formula, symmetry, theory, remark, energy of mixing from Hf3MoSi2 and Hf3VSi2 in the Cmmm structure [meV/atom]
Hf6MoSi4V, C2/m, r2SCAN+rVV10, doubtful: it includes the strain energy of another functional's geometry, 2.793